Computed values

| Crystal | System | Functional | Remark | Result |
|---|---|---|---|---|
| *Al(C2H5)F → *Al(C2H5) + *F on the Al/Ni-terminated NiAl(110) facet | - | optB88-vdW//rev-vdW-DF2 | this method puts whole depositions too far uphill | ΔE of reaction with adsorbates at infinite separation 0.80 eV |
| (110) surface of tungsten carrying 0.9 I per nm² on the terrace | etch step *WI2 + *I → WI3(g) (the W is an adatom, and takes I from the terrace), 1.13 nm² cell | rev-vdW-DF2//r²SCAN+rVV10 | not checked against measurements; other bonds change too | ΔE_rxn before desorption of the products 0.30 eV |
| amorphous HfO2 film surface with an areal OH density of 6.7/nm² | reaction O-[C4H12NSi]* + Hf(OtBu)4 → O-Hf(OtBu)3* + [C4H12NSi]OtBu (Hf(OtBu)4 = tetrakis(tert-butoxo)hafnium) at a full inhibitor layer of bis(dimethylamino)dimethylsilane (bound by SiMe2(NMe2)2 + H* → SiC4H12N* + C2H7N; 1.7 per nm²), 1.19 nm² cell | optB88-vdW//r²SCAN+rVV10 | not checked against measurements; one patch of a glass that a learned potential made | ΔE_rxn (separated reactants → adsorbed products) -0.56 eV |
| α-cristobalite SiO2(101) with 4.9 single silanols per nm² | reaction O-WF5* + NH3 → O-WF4(NH2)* + HF (co-reactant's ligand exchange; following O-H* + WF6 → O-WF5* + HF; the grafted W is bonded to one O of the surface), 1.63 nm² cell | HSE06-D3(BJ)//r²SCAN+rVV10 | not checked against measurements; other bonds change too | overall reaction energy, from separated reactants to separated products 0.39 eV |
| a-Si3N4 surface model with 4.3 NH2 sites and 4.3 NH sites per nm² | etch step (*N)2SiF2 + HF(g) → (*N)SiF3 + *NH (HF breaking the Si-N back bond, with a neighbouring group of the surface as the proton's relay; once the site has reacted with 1 HF; the site also has a dative bond to *NH), at the Si that starts bonded to F at 1.64, F at 1.68, N at 1.86, N at 1.96 and N at 1.97 Å, whose 1.86 Å bond breaks, 1.16 nm² cell | rev-vdW-DF2//r²SCAN+rVV10 | not checked against measurements; its edge-sharing tetrahedra may be unusually reactive; one patch of a glass that a learned potential made; one site of one small amorphous model; other bonds change too; the surface is metastable, as it has a lower form | reaction energy from separated reactants to product -3.58 eV |
| CH2CH(a) → CH2(a) + CH(a) on the nickel (111) surface | - | RPBE//rev-vdW-DF2 | not checked against measurements | ΔE of reaction with adsorbates at infinite separation 0.11 eV |
| a-SiOCN containing 11 at.% H (Si40O40N18C10H14 cell) | reaction Si-O + HF → Si-F + H-O of one molecule with one Si-O bond, lowest found in a search over such bonds | rev-vdW-DF2 on r²SCAN+rVV10 geometries | the same calculation in r2SCAN+rVV10 missed its lab check on reaction energies; the glass is a bond-switching model | energy change on reaction, starting from the free gas and the gas-free glass (negative when favoured) -1.24 eV |
| reaction Si2H6* → 2 SiH3* on Si-terminated CoSi2(111) precovered with 16.1 Si per nm² | 1.12 nm² cell | optB88-vdW//rev-vdW-DF2 | not checked against measurements | ΔE of reaction with adsorbates at infinite separation -1.17 eV |
| CH3C(O)CHC(CH2)O(ads) → CH3C(O)CHCCH2(ads) + O(ads) on Si-terminated NiSi2(111) | - | RPBE//rev-vdW-DF2 | not checked against measurements | ΔE of reaction with adsorbates at infinite separation 0.12 eV |
| hydroxylated m-ZrO2(-111) surface (4.5 bridging OH/nm²) | reaction O-H* + Ru(EtCp)2 → O-Ru(EtCp)* + EtCpH (Ru(EtCp)2 = bis(ethylcyclopentadienyl)ruthenium) at a full inhibitor layer of acetylacetone (enol) (bound by Hacac + OH* → C5H7O2* + H2O; 3.0 per nm²), less one molecule per cell,, 1.33 nm² cell | r²SCAN+rVV10 | not checked against measurements; the reference layer relaxed to a lower form | ΔE_rxn (separated reactants → adsorbed products) 1.11 eV; energy of the separated products relative to the separated reactants 1.26 eV |
| SiBr3(ads) → SiBr2(ads) + Br(ads) on Si-terminated Mo3Si(110) | - | optB88-vdW//rev-vdW-DF2 | not checked against measurements | ΔE of reaction with adsorbates at infinite separation 0.04 eV |
| Ta(CH3O)(NH)* isomerization to Ta(CH3OH)N* on ε-TaN(10-11) (N termination) | - | rev-vdW-DF2 | this method puts whole depositions too far uphill | ΔE of reaction with adsorbates at infinite separation 1.27 eV |
| P-doped amorphous SiO2 (PSG) with eight Si atoms for every P atom (simulation cell Si32P4O74) | reaction Si-O + H2 → Si-H + H-O of one molecule with one Si-O bond, at one 1.63 Å bond picked for a low product, with the attacked Si bonded to 4 O, and the leaving O to 2 Si at an angle of 156° to the bond | PBE0-D3(BJ) on r²SCAN+rVV10 geometries | the same calculation in r2SCAN+rVV10 missed its lab check on reaction energies; the glass is a bond-switching model | energy change on reaction, starting from the free gas and the gas-free glass (negative when favoured) 0.41 eV |
| B- and P-doped silica glass with B:P:Si = 3:2:14 (simulated as Si28B6P4O75) | reaction P-O + HF → P-F + H-O of one molecule with one P-O bond, at one 1.56 Å bond picked for a low transition state, with the attacked P bonded to 4 O, and the leaving O to 1 P and 1 Si at an angle of 147° to the bond | r²SCAN+rVV10 | this method missed its lab check on reaction energies; the glass is a bond-switching model | energy change on reaction, starting from the free gas and the gas-free glass (negative when favoured) -0.55 eV |
| the reaction HI* → H* + I* on Al-terminated θ-CuAl2(001) precovered with 10.9 F per nm² | 1.46 nm² cell | optB88-vdW//rev-vdW-DF2 | not checked against measurements; the surface itself rearranges; the layer rearranges into a lower form than its reference; the layer has a lower arrangement that the search missed; the search may have missed a lower arrangement of the layer; may include a further rebuilding of the surface | ΔE of reaction with adsorbates at infinite separation -2.14 eV |
| the reaction RuH2(PF3)* → RuH2* + PF3* on Ru(0001) | - | RPBE//rev-vdW-DF2 | this method puts whole depositions too far uphill | ΔE of reaction with adsorbates at infinite separation -0.23 eV |
| SiFI3(ads) → SiI3(ads) + F(ads) on Si-terminated NbSi2(10-12) | - | r²SCAN+rVV10//rev-vdW-DF2 | not checked against measurements | ΔE of reaction with adsorbates at infinite separation -0.90 eV |
| CH3CH2CH3(ads) → CH3CH2CH2(ads) + H(ads) on the Mo(110) surface | - | optB88-vdW//rev-vdW-DF2 | not checked against measurements | ΔE of reaction with adsorbates at infinite separation -0.61 eV |
| CH3NH* → CH2NH* + H* on the Sc/Si-terminated ScSi(010) surface (lattice constants c < a < b) | - | rev-vdW-DF2 | not checked against measurements | ΔE of reaction with adsorbates at infinite separation 0.60 eV |
| reaction Ti(NH2)(Cp)* + H* → Ti(NH2)* + CpH* on N/Ti-terminated TiN(100) | - | rev-vdW-DF2 | this method puts whole depositions too far uphill | ΔE of reaction with adsorbates at infinite separation 2.30 eV |
| reaction Rh(CH2CHCHCH2)(Cp)* → Rh(CH2CHCHCH)(Cp)* + H* on Rh(111) | - | optB88-vdW//rev-vdW-DF2 | this method puts whole depositions too far uphill | ΔE of reaction with adsorbates at infinite separation -0.61 eV |
| reaction CO* → C* + O* on Si-terminated PtSi(011) (axes b < a < c) | - | r²SCAN+rVV10//rev-vdW-DF2 | not checked against measurements; the surface itself rearranges | ΔE of reaction with adsorbates at infinite separation 0.71 eV |
| SiH2N(CH3)2* → SiHN(CH3)2* + H* on the Ni/Si-terminated NiSi(010) surface (lattice parameters b < a < c) | - | optB88-vdW//rev-vdW-DF2 | not checked against measurements | ΔE of reaction with adsorbates at infinite separation -0.46 eV |
| Cu(111) (clean surface) | reaction [C4H9S]* + AlMe2(OiPr) → Me* + [C4H9S]AlMe(OiPr) (AlMe2(OiPr) = isopropoxodimethylaluminium) at a full inhibitor layer of butanethiol (bound by BuSH → C4H9S* + ½ H2; 6.1 per nm²), less one molecule per cell,, 1.48 nm² cell | rev-vdW-DF2//r²SCAN+rVV10 | not checked against measurements; the separated products may be too high | energy of the separated products relative to the separated reactants 0.89 eV |
| the reaction Si2* → 2 Si* on Co/Si-terminated CoSi(100) | - | rev-vdW-DF2 | not checked against measurements | ΔE of reaction with adsorbates at infinite separation 0.31 eV |
| fluorine-functionalized amorphous Al2O3 at a coverage of 7.2 F/nm² | reaction Ru(tmm)(CO)3 → Ru(tmm)(CO)2* + CO (Ru(tmm)(CO)3 = tricarbonyl(trimethylenemethane)ruthenium), 1.11 nm² cell | optB88-vdW//r²SCAN+rVV10 | not checked against measurements; one patch of a glass that a learned potential made; the slab has a lower form | ΔE_rxn (separated reactants → adsorbed products) 0.17 eV; energy of the separated products relative to the separated reactants 0.40 eV; reaction energy for desorption of the gaseous product 0.22 eV |
| SiHI(ads) → SiH(ads) + I(ads) on Si-terminated tetragonal MoSi2(112) | - | RPBE//rev-vdW-DF2 | not checked against measurements; the surface itself rearranges | ΔE of reaction with adsorbates at infinite separation -0.38 eV |
| amorphous TiO2 film surface with an areal OH density of 4.1/nm² | reaction [C5H6N]* + Ru(tmm)(CO)3 → [C5H6N]Ru(tmm)(CO)2* + CO (Ru(tmm)(CO)3 = tricarbonyl(trimethylenemethane)ruthenium) at a full inhibitor layer of pyridine (bound by pyridine + H* → C5H6N*; 1.4 per nm²), 1.46 nm² cell | optB88-vdW//r²SCAN+rVV10 | not checked against measurements; a product has no bond to the surface, and might desorb; one patch of a glass that a learned potential made; other bonds change too; the reference layer relaxed to a lower form | ΔE_rxn (separated reactants → adsorbed products) 0.85 eV; energy of the separated products relative to the separated reactants 1.08 eV |
| CH2C(C)N(ads) → CH2CC(ads) + N(ads) on Al-terminated Al3Ta(110) | - | r²SCAN+rVV10//rev-vdW-DF2 | not checked against measurements | ΔE of reaction with adsorbates at infinite separation 0.41 eV |
| CH3OH* dissociation to CH2OH* + H* on F/Ir(111) with 3.9 F atoms/nm² | 1.03 nm² cell | r²SCAN+rVV10//rev-vdW-DF2 | not checked against measurements | ΔE of reaction with adsorbates at infinite separation -0.12 eV |
| amorphous Si40C44H60 (SiC:H, [H] = 42 at.%) | reaction Si-Si + H2O → Si-OH + H-Si of one molecule with one Si-Si bond, at one 2.49 Å bond picked for a low product, with the attacked Si bonded to 1 H, 2 C and 1 Si, and the leaving Si to 3 C and 1 Si at angles of 98°, 107° and 135° to the bond | rev-vdW-DF2 on r²SCAN+rVV10 geometries | the same calculation in r2SCAN+rVV10 missed its lab check on reaction energies; the glass is a bond-switching model | energy change on reaction, starting from the free gas and the gas-free glass (negative when favoured) -1.27 eV |
| *Hf(NH)Cl → *Hf(NH) + *Cl on the Hf/N-terminated HfN(100) facet | - | optB88-vdW//rev-vdW-DF2 | this method puts whole depositions too far uphill; the program warned about an electronic state | ΔE of reaction with adsorbates at infinite separation 0.81 eV |